Calculated properties

| Crystal | System | Method | Remark | Result |
|---|---|---|---|---|
| clean InAs(110) | reaction ZnEt2 → ZnEt* + Et* (dissociative adsorption), 1.57 nm² cell | RPBE//r²SCAN+rVV10 | not checked against measurements | precursor-state adsorption energy before reaction (negative = bound) 0.42 eV; energy of reaction, from isolated reactants to product -0.10 eV; product energy referenced to the separated reactants, at the energetically preferred site found -0.13 eV |
| clean In-adatom InN(0001)-(2×2) surface | reaction HCl(g) → Cl* + H* (dissociative adsorption; Cl goes to the In adatom and H to the In rest atom) at an adatom and the nearest rest atom (bare In and bare In), 1.30 nm² cell | RPBE//r²SCAN+rVV10 | not checked against measurements; its electronic state is in doubt; the path was followed in a higher electronic state; the surface has already gained unpaired spins | precursor-state adsorption energy before reaction (negative = bound) 0.00 eV |